Simulation summary

1. (112̄0)-oriented trigonal ZnHgO₂ surface in P3m1, No. 156, 3.4 Å thin film: r2SCAN+D4 (remark: doubtful) ionisation energy 6.05 eV